DFT results

formula; space group; system; functional; remark; result
In4PSb2As; Pm; -; DFT-PBEsol; doubtful; elastic Debye temperature 222.9 K
InGa5P3Sb2As; Pm; -; PET-OMat-S (machine-learned potential); -; "shear modulus (Hill average) 35.63 GPa; Young's modulus (Hill average) 88.46 GPa; highest zone-centre vibration of the computed cell 340.9 cm⁻¹; energy of mixing from InGa5P3As3 and InGa5P3Sb3 in the Pm structure 2.269 meV/atom"
monoclinic WMo3(100) slab; C2/m; 4.4 Å thick; rev-vdW-DF2; doubtful; density of states within about 0.2 eV of the Fermi level 0.940 states/eV per atom
tetragonal BaHCl(100) slab; P4/nmm; 6.5 Å thick; HSE06@PBE; -; calculated smallest direct gap 4.536 eV
rhombohedral Ge3C(11-20) slab; R3m; 3.6 Å thick; DFT-r2SCAN; doubtful: it includes the strain energy of another functional's geometry; surface energy 0.5 J/m²
cubic HfPtSi; F-43m; neutral silicon vacancy defect, 24-atom cell, chemical potentials of the pure elements; PET-OMAD-S+D3(BJ) (machine-learned potential); -; formation energy 4.4 eV
Sb4SeS5; Cm; sheet, 2 layers; PBE+D3(BJ); -; cleavage energy 0.4 J/m²
cubic Ca3ZnO4; P-43m; -; DFT (LDA); -; formation energy -2.8 eV per atom